Calculated properties

crystal & space group & system & theory & remark & result \\
\hline
MoP & P$\bar{6}$m2, no. 187 & vacancy-assisted gallium migration, Mo-site species + V_Mo pair, chemical-potential range cut off by elemental precipitation or spontaneous vacancies, stability against other compounds not imposed & r2SCAN meta-GGA & this method missed its lab check; a structure wasn't relaxed in its final electronic state; diffusion in real samples may be far faster & activation energy of diffusion with equilibrium vacancies (Mo-rich) 5.62 eV; activation energy of diffusion with equilibrium vacancies (P-rich) 4.21 eV \\
reaction Ru(EtCp)(dmpd)* → Ru(CH3C(CH)CHC(CH2)CH3)(EtCp)* + H* on Ru(10-15) precovered with 5.9 O per nm² & - & 1.69 nm² cell, dmpd: 2,4-dimethylpentadienyl & optB88-vdW//rev-vdW-DF2 & the same calculation in rev-vdW-DF2 missed its lab check on clean surfaces' barriers; the layer rearranges into a higher form than its reference, and a lower one may exist; the search may have missed a lower arrangement of the layer & activation barrier from the adsorbed reactant 0.55 eV; energy of the transition state relative to the gas-phase reactant -2.81 eV; energy of the transition state less that on the clean surface, both relative to the gas 0.98 eV \\
otherwise clean AlN(10-10) & - & reaction Ga(CH3)3(g) + NH2* → NH(Ga(CH3)2)* + CH4(g) (exchange with a surface group; the two bonds swap partners) at a surface Al atom, a neighbouring N bears H, 1.23 nm² cell & rev-vdW-DF2//r2SCAN+rVV10 & not checked against measurements; other bonds change too; the reference surface relaxed to a lower form; the surface rearranged as it relaxed & activation barrier (from an intermediate) 1.73 eV; transition-state energy (relative to the separated reactants) -0.98 eV; reverse barrier (from an intermediate) 1.64 eV \\
amorphous InZnO_x (In/Zn = 2/1) & - & O atom (bonded to 3 In and 1 Zn; 3.10 Å from the defect) at an O vacancy with one H 2.5 Å away (charge -1; as H on metal; the missing O was bonded to 4 In; the metals nearest to the vacant site are In at 1.6 Å, In at 1.9 Å, In at 2.4 Å, In at 2.6 Å and Zn at 3.6 Å) & HSE06 on r2SCAN geometries & such values missed their lab check; a learned potential made the glass; it may ionize in a larger cell; metals trap two of the electrons, and in HSE06 such forms are almost never as stable as charge +1 & quadrupole coupling C_Q of ¹⁷O 4.83 MHz \\